{"compound": "Mn3Nb2Ti", "space_group": "P4/mmm", "system": "+1.2% [001] uniaxial strain", "method": "DFT (PBEsol)", "cell volume per atom [Å^3/atom]": 13.6}